Computed values

- amorphous In-Ga-Zn oxide (In:Ga:Zn = 1:1:2), O atom (bonded to 1 Ga and 3 Zn; 3.93 Å from the defect) at interstitial H (charge -1; as H on metal; nearest metals Zn at 1.7 Å, In at 1.9 Å, Zn at 2.3 Å, Zn at 2.9 Å and Ga at 3.1 Å): HSE06 on r2SCAN geometries (remark: such values missed their lab check; a learned potential made the glass; usually not the lowest form at this charge; includes a lasting rearrangement of the glass; the sign means little, as η is near 1) NQCC C_Q for ¹⁷O -2.55 MHz
- the gas-phase dissociation Fe(CO)4(OH2)⁺ → Fe(CO)4 + H2O⁺: ωB97M-V//ωB97X-D3(BJ) (remark: not checked against measurements; the double hybrid and the other functionals disagree; a ground state's spin is unsure) dissociation energy (T = 0 K) 6.38 eV